crystal, case, functional, remark, s-like net spin within the atom's PAW radius [electrons], atomic p spin population (PAW sphere) [electrons], spin-up minus spin-down d occupation in the atom's PAW sphere [electrons]
amorphous InGaZnO4, "Ga atom (neighbours O at 1.86, 1.89, 1.89, 1.98 and 2.18 Å; nearest metal Zn at 2.91 Å; 4.01 Å from the defect) at interstitial H (charge 0; as H on metal; nearest metals Zn at 1.7 Å, Ga at 2.4 Å, In at 2.7 Å, Zn at 2.8 Å and Ga at 2.9 Å)", DFT-r2SCAN, a learned potential made the glass; the structure isn't a minimum in HSE06; this form is never the stable one in HSE06, -0.001, 0.000, 0.001